Computed values

We ran DFT-r2SCAN on Cr impurity in NiSi2 in Fm-3m, #225 (chemical potentials bounded by the elemental phases or spontaneous vacancy formation, competing compounds not considered) (remark: this method missed its lab check) and found that its equilibrium activation energy of diffusion by Ni vacancies, from its most stable site (Ni-rich) is 5.48 eV and its equilibrium activation energy of diffusion by Ni vacancies, from its most stable site (Si-rich) is 4.85 eV.

When Nb impurity in NiAl in Pm-3m, #221 (chemical potentials bounded by the elemental phases or spontaneous vacancy formation, competing compounds not considered) is calculated with optB86b-vdW on r2SCAN geometries (remark: the same calculation in r2SCAN missed its lab check; this route is in doubt), the equilibrium activation energy of diffusion by Ni vacancies, from its most stable site (Ni-rich) is 5.81 eV, the equilibrium activation energy of diffusion by Al vacancies, from its most stable site (Ni-rich) is 2.36 eV, the equilibrium activation energy of diffusion by Ni vacancies, from its most stable site (Al-rich) is 2.62 eV and the equilibrium activation energy of diffusion by Al vacancies, from its most stable site (Al-rich) is 3.43 eV.

When W impurity in Ni2Al3 in P-3m1, #164 (chemical potentials bounded by the elemental phases or spontaneous vacancy formation, competing compounds not considered) is calculated with optB86b-vdW on r2SCAN geometries (remark: the same calculation in r2SCAN missed its lab check; this route is in doubt), the equilibrium activation energy of diffusion by Ni vacancies, from its most stable site (Ni-rich) is 5.69 eV and the equilibrium activation energy of diffusion by Ni vacancies, from its most stable site (Al-rich) is 1.96 eV.